Computed values

## reaction MoH2(cyclo[C(CHCH3)CHCHCHCH])(EtCp)* → MoH2(EtCp)* + cyclo[C(CHCH3)CHCHCHCH]* on Mo(110)
rev-vdW-DF2 results
stretched Mo-C bond length in the TS geometry (bond breaking): 2.99 angstrom
magnitude of the imaginary frequency at the transition state in the rigid-slab approximation: 68 cm⁻¹
total net Bader charge of the adsorbed species in the TS geometry: -1.71 e
ΔE_ZPE‡ for the forward reaction: 0.01 eV